Calculated properties

MgZn7S7Te (P1), neutral Zn vacancy (V_Zn) (site 3 of 7), 32-atom supercell
functional: r²SCAN
average outward displacement of the defect's nearest neighbors: -0.248 Å
max. displacement of host atoms: 0.911 Å

Ga3Al5As7Sb (Cm), neutral Al-on-As antisite defect (Al_As) (site 6 of 7), 32-atom supercell
functional: r²SCAN
average outward displacement of the defect's nearest neighbors: 0.095 Å
max. displacement of host atoms: 0.123 Å